First-principles data

Formula & Space group & Functional & Remark & Result \\
\hline
tetragonal CaO2(001)/tetragonal WO3(001) interface & - & r2SCAN+rVV10 & - & ideal work of separation 0.348 J m-2; smallest cross-interface atomic separation 2.51 Å; interfacial dipole shift -1.07 eV \\
P-3m1 Sb2Te(0001) on Pbam Ca2SnO4(010) & - & r2SCAN+rVV10 with HSE06 band edges & this method failed a lab check: a barrier's change between two metals on one substrate & n-type Schottky barrier 1.03 eV; p-type Schottky barrier 3.45 eV \\
P63/mmc WSe2(0001) on Fm-3m BaO(100) & - & r2SCAN+rVV10 with HSE06 band edges & - & barrier height for holes going from the film to the substrate -0.215 eV; barrier height for electrons going from the substrate to the film -2.03 eV \\
vertical MgPSe3/MoSTe heterostructure of monolayers & - & r2SCAN+rVV10 with HSE06 band edges & this method failed a lab check: barrier for holes & barrier height for holes going from the bottom layer to the top layer 1.87 eV \\
Imma Zn2SnO4(001) [spinel (100)] on P42/mnm MgF2(110) & - & r2SCAN+rVV10 with HSE06 band edges & - & barrier height for holes going from the film to the substrate 3.95 eV; barrier height for electrons going from the substrate to the film -2.87 eV \\
interface between Au(001) and Nb2O5(100) (B-type pentoxide structure) & - & r2SCAN+rVV10 with HSE06 band edges & - & n-type Schottky barrier 0.364 eV \\
monoclinic MnPS3(001)/orthorhombic KCuO2(110) interface & - & r2SCAN+rVV10 & - & ideal work of separation 0.212 J m-2; smallest cross-interface atomic separation 3.28 Å; interfacial dipole shift 0.585 eV \\
ordered Mg0.5Zn0.5S & I-42d & r2SCAN & - & magnetization M 0.00 μ_B/atom \\